Simulation summary

DFT (PBEsol) predicts that the Ge4Si3C (11-20) surface [No. 160] (9.4 Å film) has a work function of 4.7 eV.
DFT (PBEsol) gives the Sn2PbAu2Mg (11-20) surface [No. 160] (9.2 Å film) a work function of 4.1 eV.